DFT results

## CaCdTe2O8 (P2/c, No. 13), V_O^× center
r²SCAN results
vacancy-induced Δμ_tot: 0.00 Bohr magnetons

## In3Al5O12 (Ia-3d), neutral O vacancy
HSE results
vacancy-induced Δμ_tot: 0.00 Bohr magnetons

## W3ReC4 (Fmm2, No. 42), V_C^× center
r²SCAN results
vacancy-induced Δμ_tot: 0.00 Bohr magnetons

## Ag2HgSnTeS3 (Cm), neutral Te vacancy
r²SCAN+rVV10 results
vacancy-induced Δμ_tot: 0.00 Bohr magnetons

## AgZnGaTe3 (Cm, No. 8), V_Te^× center
r²SCAN+rVV10 results
vacancy-induced Δμ_tot: 0.00 Bohr magnetons

## wolframite InTaO4 (P2/c, No. 13), V_O^× center
r²SCAN results
vacancy-induced Δμ_tot: 0.00 Bohr magnetons

## Lu3Al3Ti2O12 (Ia-3d), neutral Al vacancy
r²SCAN results
vacancy-induced Δμ_tot: -1 Bohr magnetons

## HfAs2O7 (P21, No. 4), V_O^× center
r²SCAN results
vacancy-induced Δμ_tot: 0.00 Bohr magnetons

## ErHfN2 (Fd-3m, No. 227), V_N^× center
r²SCAN results
remark: 4f moments left out
vacancy-induced Δμ_tot: 0.00 Bohr magnetons

## Ba6Zn2Ta3WO18 (I4/mmm, No. 139), V_O^× center
r²SCAN results
vacancy-induced Δμ_tot: 2 Bohr magnetons

## In4Se3 (Pnnm, No. 58), V_In^× center
r²SCAN+rVV10 results
vacancy-induced Δμ_tot: 0.00 Bohr magnetons

## GaSn2TaO6 (R3, No. 146), V_Ta^× center
r²SCAN results
remark: unsure
vacancy-induced Δμ_tot: 0.00 Bohr magnetons

## GdAuO3 (Pbcm, No. 57), V_O^× center
r²SCAN results
vacancy-induced Δμ_tot: 0.00 Bohr magnetons

## ordered Hf0.5Ti0.5Pd3 (P63/mmc, No. 194), V_Pd^× center
r²SCAN results
vacancy-induced Δμ_tot: 0.00 Bohr magnetons

## TlTaO4 (P2/c), neutral O vacancy
r²SCAN results
vacancy-induced Δμ_tot: 0.00 Bohr magnetons

## CrSbSe3 (Pnma, No. 62), V_Sb^× center
r²SCAN+rVV10 results
vacancy-induced Δμ_tot: -1 Bohr magnetons

## LiCa3GaAs2S2 (P2/m, No. 10), V_S^× center
r²SCAN results
vacancy-induced Δμ_tot: 0.00 Bohr magnetons

## Hf3AuGa (Pmn21, No. 31), V_Ga^× center
r²SCAN results
vacancy-induced Δμ_tot: 0.00 Bohr magnetons

## ZrNb2C2 (C2/m), neutral C vacancy
r²SCAN results
vacancy-induced Δμ_tot: 0.00 Bohr magnetons

## Hf7Ta2C4N5 (Fm-3m, No. 225), V_N^× center
r²SCAN results
vacancy-induced Δμ_tot: 0.00 Bohr magnetons

## Sr19SiO20 (P21), neutral Sr vacancy
r²SCAN results
vacancy-induced Δμ_tot: 0.00 Bohr magnetons

## TlSr2NbO6 (P21/c), neutral O vacancy
GGA-PBEsol results
vacancy-induced Δμ_tot: 0.00 Bohr magnetons

## Zr2SnN (P63/mmc, No. 194), V_N^× center
r²SCAN results
vacancy-induced Δμ_tot: 0.00 Bohr magnetons

## Y2NiRhSi2 (Pmc21), neutral Y vacancy
r²SCAN results
vacancy-induced Δμ_tot: 0.00 Bohr magnetons

## Hf13Ta2WC9N7 (P4/mmm, No. 123), V_N^× center
r²SCAN results
vacancy-induced Δμ_tot: 0.00 Bohr magnetons

## Sc2NiRu (Fm-3m), neutral Ni vacancy
r²SCAN results
vacancy-induced Δμ_tot: -0.09 Bohr magnetons

## orthorhombic Gd2TiO5, V_Ti^× center
r²SCAN results
vacancy-induced Δμ_tot: 2 Bohr magnetons

## Mn5Co6Si (Immm, No. 71), V_Co^× center
r²SCAN results
vacancy-induced Δμ_tot: 2.57 Bohr magnetons

## O3-LiCrO2, V_O^× center
r²SCAN results
vacancy-induced Δμ_tot: 0.00 Bohr magnetons

## K3BaTa2W2O12 (Pn-3m), neutral O vacancy
r²SCAN results
vacancy-induced Δμ_tot: 1.47 Bohr magnetons

## MgSnI4 (P21/m), neutral Sn vacancy
r²SCAN results
vacancy-induced Δμ_tot: 0.00 Bohr magnetons

## Heusler Pd2MnAl (Fm-3m, No. 225), V_Mn^× center
r²SCAN results
vacancy-induced Δμ_tot: -4.02 Bohr magnetons